Calculated properties

Q: What does r²SCAN+rVV10 give for BiIn2SbTe4 (P2/m)?
A: The 5s-projected local density of states at the Fermi level per eV per tellurium atom is 0.007 and the 5p-projected local density of states at the Fermi level per eV per tellurium atom is 0.016.